- InN (indium nitride), N-site O, charge state +1: DFT-PBEsol (remark: the host's gap nearly or wholly closes in this functional) on-site force constant of O along the softest direction 8.0 eV/Å², on-site force constant of O along the intermediate principal axis 8.2 eV/Å², largest eigenvalue of the on-site force-constant matrix of O 8.2 eV/Å²
- amorphous WO3 with 4.1 OH per nm² (a model of tungsten's native oxide), reaction O-H* + MoO2(acac)2 → O-MoO(OH)(acac)2* (MoO2(acac)2 = bis(acetylacetonato)dioxomolybdenum), 1.46 nm² cell: ωB97M-V//r2SCAN+rVV10 (remark: r2SCAN+rVV10 missed its lab check on barriers; a lower path may exist; one patch of a glass that a learned potential made) energy barrier with respect to the adsorbed state 0.79 eV, ΔE‡ relative to the separated reactants -0.61 eV
- InP (indium phosphide), In-site W, 1 × 10^20 defects per cm^3, each with charge +1 and 2 unpaired electrons, no phonon scattering by free carriers: r2SCAN + T-matrix and Boltzmann transport (remark: this method missed its lab check on dopants that give free carriers; the defect's scattering is probably a little low; leaves out scattering by the defect's spin or reorientation) average phonon-defect scattering rate at 0.5 THz due to force-constant changes only 0.0078 ns⁻¹, average phonon-defect scattering rate at 1 THz due to force-constant changes only 0.34 ns⁻¹, average phonon-defect scattering rate at 1.5 THz due to force-constant changes only 6.0 ns⁻¹, average phonon-defect scattering rate at 2 THz due to force-constant changes only 30 ns⁻¹, average phonon-defect scattering rate at 3 THz due to force-constant changes only 58 ns⁻¹
- free-standing (100)-oriented anatase TiO$_{2}$ film (I41/amd, 9 cation layers thick), adsorbate-free: r2SCAN+rVV10 (remark: not checked against measurements; the k-mesh can miss a band edge) IP (average of both sides) 7.37 eV, electron affinity E$_{vac}$ − E$_{C}$ (avg. of both sides) 4.76 eV, computed band gap E$_{g}$ (counting any surface states) 2.6 eV
- gas-phase reaction NiCl2(OH2) → NiCl2 + H2O: a collision-limit estimate on ωB97M(2)//PBE0-D3(BJ) (remark: not checked against measurements) log10 of an upper bound on the high-pressure rate constant in s⁻¹ at 200 °C 7.6, log10 of an upper bound on the high-pressure rate constant in s⁻¹ at 300 °C 9.0, log10 of an upper bound on the high-pressure rate constant in s⁻¹ at 400 °C 10.0
- gaseous SiH2(OH), name: dihydrido(hydroxo)silicon: ωB97M-V//ωB97X-D3(BJ) Si 3p character of the added electron's orbital in the geometry-optimised anion 66 %, Si 3s character of the added electron's orbital in the geometry-optimised anion 20 %, H 1s character of the added electron's orbital in the geometry-optimised anion 10 %, r$_{rms}$ (added-electron orbital, anion at its optimized geometry) 1.7 Å
- O at the asymmetric 35.4° grain boundary (1 -4 1)/(-11 -4 5) (Σ27) in fcc Cu, energetically lowest configuration sampled, 2.46 solute atoms per square nanometre: DFT-PBEsol (remark: not checked against measurements; the solute changed the boundary's structure; includes a gain of the host's own) segregation energy per solute, mean, from its most favourable site in bulk Cu (negative if bound) -1.36 eV
- amorphous InZnO_x (In/Zn = 5/1), O atom (bonded to 3 In and 1 Zn; 3.66 Å from the defect) at interstitial H (charge -1; as H on metal; nearest metals Zn at 1.6 Å, In at 1.9 Å, In at 2.9 Å, Zn at 3.1 Å and In at 3.5 Å): DFT (r2SCAN) (remark: such values missed their lab check; a learned potential made the glass; usually not the lowest form at this charge) C_Q(¹⁷O) 3.95 MHz, η (EFG) 0.52
- electron-induced loss of a singly charged chlorine cation from gas-phase SnClI$_{3}$ leaving neutral SnI$_{3}$ and 2 free electrons: B2GP-PLYP-D3(BJ)//ωB97X-D3(BJ) (remark: not checked against measurements) 0 K thermochemical limit for the reaction 16.21 eV
- product complex of the gas-phase ligand exchange Cu(dmap)2 + Si2H6 → CuH(dmap) + CH3N(CH3)CH2CH(CH3)OSiH2SiH3, doublet; dmap: 1-dimethylamino-2-propoxide: r2SCAN-D4//ωB97X-D3(BJ) (remark: not checked against measurements) H$_{rel}$ (298 K, separated reactants as zero) -25.8 kJ/mol
- zinc-blende Ge$_{0.5}$Si$_{0.5}$, Si-site In, ordered host, 1×10²⁰ defects per cm³ in charge state -1, excluding free-carrier scattering: r2SCAN + T-matrix and Boltzmann transport (remark: this method missed its lab check on dopants that give free carriers; the real, disordered material conducts heat much less well) average phonon-defect scattering rate at 0.5 THz due to force-constant changes only 0.0046 ns⁻¹, average phonon-defect scattering rate at 1 THz due to force-constant changes only 0.077 ns⁻¹, average phonon-defect scattering rate at 1.5 THz due to force-constant changes only 0.49 ns⁻¹, average phonon-defect scattering rate at 2 THz due to force-constant changes only 3.0 ns⁻¹, average phonon-defect scattering rate at 3 THz due to force-constant changes only 73 ns⁻¹, average phonon-defect scattering rate at 4 THz due to force-constant changes only 35 ns⁻¹
- gas-phase dissociative electron attachment e⁻ + Nb(NtBu)(NEt2) → Nb(NEt2) + NtBu⁻: ωB97M-V//ωB97X-D3(BJ) (remark: not checked against measurements; a ground state's spin is unsure) 0 K thermochemical limit for the reaction 4.78 eV
- ZrPdSb in Pnma, r2SCAN structure, axes b < a < c: LAK + Boltzmann transport with a constant mean free path (remark: the same calculation in r2SCAN missed its lab check) n$_{H}$(295 K) from the magnitude of the mean Hall coefficient 0.733 ×10²² cm⁻³, Hall mobility per nm of mean free path at 295 K 3.10 cm² V⁻¹ s⁻¹
- L10 TiAl(111) under a thin melt-quenched TiN layer, surface cell of 111 Å², layer of 43 atoms/nm², ensemble average over 2 samples: DFT (r2SCAN) (remark: not checked against measurements; a learned potential made the layer; so thin a layer can crystallize, which makes the result depend on the cell; a lower electronic state was found but not used) fraction of reflected electrons with conserved in-plane wavevector 0.36, share of reflected electrons that change band 0.08
- corundum (Al$_{2}$O$_{3}$), Al monovacancy, total spin moment of 1 μB in the -2 charge state and 0 μB in the -3 charge state: hybrid DFT (HSE06) (remark: the carrier changes its orbital on the way; such barriers missed their lab check, and real ones can be far lower) Marcus barrier height for hole trapping at the defect with charge -3 0.07 eV
- bare Ru(0001), C atom (in C14H17Ru; bonded to 3 C and Ru; C-C 1.43 to 1.50 Å, C-Ru 2.17 Å) of the adsorbed product of the step Ru(EtCp)2 → C14H17Ru* + H* (Ru(EtCp)2 dissociates at a C-H bond of an ethyl's CH3), coverage 0.99 per nm²: r2SCAN ΔSCF on r2SCAN+rVV10 geometries (remark: its lab check passed, but had no case like this; the product may have lower forms; the hole is probably overscreened in this small cell; a charge-transfer final state, so the main line may lie higher) BE(C 1s) relative to the Fermi edge with single-line experimental calibration 285.50 eV
- amorphous In-Ga-Zn oxide (In:Ga:Zn = 1:4:1), O atom (bonded to 2 Ga and 1 Zn; 3.51 Å from the defect) at interstitial H (charge -1; as a hydroxyl; nearest metals Ga at 2.4 Å, Ga at 2.4 Å, Ga at 2.4 Å, Ga at 2.5 Å and Ga at 2.8 Å): DFT (r2SCAN) (remark: such values missed their lab check; a learned potential made the glass; it may ionize in a larger cell; metals trap two of the electrons, and in HSE06 such forms are almost never as stable as charge +1) C_Q(¹⁷O) 5.48 MHz, η (EFG) 0.71
- reaction Co(CH3CH(CH2)CH3)Cl* → CoCl* + CH3CH(CH2)CH3* on Al/Co-terminated CoAl(110): optB88-vdW//rev-vdW-DF2 (remark: this method puts whole depositions too far uphill; the program warned about an electronic state) reaction energy E$_{rxn}$, non-interacting separate adsorbates -0.35 eV
- Ti$_{5}$Si$_{3}$ (titanium silicide) in P6$_{3}$/mcm, #193, Ti self-interstitial, lowest-energy non-dumbbell interstitial found, in an open site: RPBE + dilute-defect thermodynamics (remark: not checked against measurements) effective formation energy at 300 °C in the stoichiometric crystal 2.81 eV, apparent defect formation energy at 300 °C, 0.2 at.% excess Si 3.69 eV, apparent defect formation energy at 300 °C, 0.2 at.% excess Ti 2.26 eV
- w-Al$_{0.83}$Sc$_{0.17}$N:Lu with Lu at 12.5% of cation sites, zero stress, one Al$_{34}$Sc$_{8}$Lu$_{6}$N$_{48}$ special quasirandom structure (SQS): r2SCAN+rVV10 Q$_{Bader}$(Al), mean 2.49 e, Q$_{Bader}$(Lu), mean 1.92 e, Q$_{Bader}$(Sc), mean 1.89 e, Q$_{Bader}$(N), mean -2.32 e
- bare GaN(10-10), adsorbed product of the step SiMe3(NMe2) → SiMe3* + NMe2*, coverage 1.01 per nm²: r2SCAN on r2SCAN+rVV10 geometries (remark: the product may have lower forms) vacuum level (VL) shift due to the adsorbate, referenced to the adsorbate-free surface -0.39 eV
- Σ61 (650)[001] symmetric tilt grain boundary in fcc Ir: DFT (r2SCAN) (remark: not checked against measurements) W$_{sep}$ (to plain, relaxed crystal faces) 4.98 J/m^2, ideal brittle fracture energy of the perfect lattice on the GB planes 6.42 J/m^2
- product complex (PC) for Ir(CH$_{2}$CHCH$_{2}$)(CO)$_{3}$ + CH$_{3}$OH → Ir(CH$_{3}$O)(CO)$_{3}$ + CH$_{3}$CHCH$_{2}$ (protolysis, gas phase), S = 0: ωB97M-V//ωB97X-D3(BJ) (remark: not checked against measurements) H$_{rel}$ (298 K, separated reactants as zero) -11.9 kJ/mol
- H diffusing through the bulk of bcc Mo: RPBE (remark: the same calculation in r2SCAN missed its lab check) energy penalty for substitutional occupancy by H relative to its most stable state there 1.80 eV, energy penalty for interstitial occupancy by H relative to its most stable state there 0.00 eV
- polar orthorhombic (Pca21) HfO2 with Gd on 3.12% of the cation sites and Nb on 3.12% of the cation sites, stress-free, one quasi-random Hf30GdNbO64 cell: DFT-PBEsol (remark: not checked against measurements) a-axis length 5.236 Å, b-axis lattice constant 5.026 Å, unit-cell dimension along the c axis 5.050 Å
- amorphous InGaZnO$_{4}$, O atom (neighbours Ga at 1.88 Å (which has 5 O), Zn at 2.10 Å (5 O), In at 2.14 Å (5 O), In at 2.35 Å (5 O); 2.62 Å from the defect) at an O vacancy (charge 0; the missing O was bonded to 3 In and 1 Zn; nearest metals Zn at 1.6 Å, In at 2.0 Å, In at 2.3 Å, In at 2.5 Å and Zn at 3.0 Å), spectral broadening 1 eV, measured ZnO peak used as the energy calibration standard: r2SCAN with half a core hole (remark: such values missed their lab check; a learned potential made the glass) O K-edge absorption threshold (taken at a cross-section of 0.25 Mb) 531.05 eV, O K-edge XAS centroid (528–548 eV) 538.67 eV, O K-edge XAS peak position (1st of 4 peaks) 531.9 eV, O K-edge photoabsorption peak location (no. 2 of 4) 534.7 eV, energy position of peak 3 of 4 in the O K-edge absorption spectrum 540.0 eV, O K-edge XAS peak position (4th of 4 peaks) 544.8 eV
- adsorbed Ti atom (Ti_ad) on free-standing monolayer 1T-ZrSe$_{2}$: rev-vdW-DF2 (remark: depends on the cell's size; not checked against measurements) formation energy of the neutral defect relative to hcp Ti 0.38 eV
- interstitial H near the Si(001)/Si$_{4}$O$_{5}$N$_{2}$ interface, depth 0.9 Å in Si (interface 2), bonded to 1 N in charge state +1 and to 1 Si in charge state -1: DFT (r2SCAN) (remark: one site in one model; one charge is only metastable; the same calculation in HSE06 missed its lab check) ε(+1/0) − E$_{VBM}$, Si 0.96 eV
- non-crystalline In–Ga–Zn oxide with [In]:[Ga]:[Zn] = 2:2:1, H atom (neighbours In at 2.27 Å (which has 4 O), In at 2.35 Å (6 O); nearest O at 2.10 and 2.27 Å) with the most spin in its sphere at interstitial H (charge 0; as H on metal; nearest metals In at 2.3 Å, Ga at 2.3 Å, In at 2.4 Å, Ga at 2.4 Å and Ga at 2.9 Å): DFT (r2SCAN) (remark: a learned potential made the glass; this form is never the stable one in HSE06) A$_{iso}$(¹H) 1174 MHz, weakest principal hyperfine coupling to the hydrogen-1 nucleus 1170 MHz, ¹H A-tensor principal value (middle by absolute value) 1174 MHz, ¹H A-tensor principal value (largest by absolute value) 1179 MHz
- silicon (100)-(2×1) with a single hydrogen on each dimer atom, etch step (*Ge)(*Si)(*SiH)SiF + HF(g) → (*Si)(*SiH)SiF2 + *GeH (HF breaking the Si-Ge back bond; Ge in place of one of the site's Si neighbours), simulation cell with a 1.18 nm² cross-section parallel to the surface: RPBE//r2SCAN+rVV10 (remark: not checked against measurements) adsorption energy of the unreacted molecule (negative = exothermic) -0.07 eV, reaction energy relative to the separated reactants -0.19 eV
- 2Si+1Ga-backed N dangling-bond trap near Si$_{3}$N$_{4}$ on polar-face Al$_{0.25}$Ga$_{0.75}$N, 1.1 Å into the amorphous Si3N4 from interface 1, the metal face, (0001), of Al0.25Ga0.75N against Si3N4, total charge 0, reaction: N• + H2 → N-H + H: RPBE (remark: one path at one site in one model; the released atom ends up bonded, not free; not checked against measurements) energy of the reaction-path starting point relative to the neutral dangling bond and H$_{2}$ at infinite separation 2.19 eV, E$_{FS}$ relative to neutral DB + H$_{2}$(g) 0.54 eV, ΔE(∞), reactants and products each at infinite separation 0.86 eV
- RuSb (ruthenium antimonide) in Pnma, #62, r2SCAN-relaxed structure, b < a < c: PBEsol + Boltzmann transport with a constant mean free path (remark: the same calculation in r2SCAN missed its lab check) n$_{H}$(295 K) from the magnitude of the mean Hall coefficient 3.74 ×10²² cm⁻³, Hall mobility per nm of mean free path at 295 K 1.36 cm² V⁻¹ s⁻¹